Computed values

We ran r²SCAN+rVV10 on bis(ethylcyclopentadienyl)ruthenium adsorbed on a full inhibitor layer of (dimethylamino)trimethylsilane (bound by SiMe3(NMe2) + H* → SiC3H9* + C2H7N; 3.1 per nm²), less one molecule per cell, on hydroxylated monoclinic HfO2(-111), with 2.3 terminal OH and 2.3 bridging OH per nm² (1.31 nm² cell) (remark: not checked against measurements; the reference layer relaxed to a lower form) and found that its energy of molecular adsorption, with negative values meaning bound is -0.71 eV.